Simulation summary

* diamond cubic Si, point defect Pt_Si, charge +1, spin 1/2, about C3v symmetry, nucleus: Si with 4 Si at 2.35 to 2.36 Å, 5.88 Å from the atom with the most spin, mean of 3 alike: DFT-HSE06 net spin on the atom (in its Voronoi cell) 0.010 electrons, net s spin on the atom (in its PAW sphere) 0.001 electrons, net p spin on the atom (in its PAW sphere) 0.004 electrons
* 4H-SiC (P6_3mc, #186), point defect V_Si, 4H polytype, charge -3, spin 1/2, on the quasi-cubic site of Si, about Cs symmetry, nucleus: C with 4 Si at 1.88 to 1.90 Å, 2.99 Å from the atom with the most spin, mean of 2 alike: r2SCAN on HSE06 geometries net spin on the atom (in its Voronoi cell) 0.009 electrons
* monoclinic HfO2, (F_O + F_O) complex, charge -1, spin 1/2, on the O site with 3 Hf at a mean 2.08 Å and the O site with 3 Hf at a mean 2.08 Å, about C1 symmetry, nucleus: O with 4 Hf at 2.13 to 2.19 Å, 2.18 Å from the atom with the most spin: r2SCAN on HSE06 geometries net spin on the atom (in its Voronoi cell) 0.085 electrons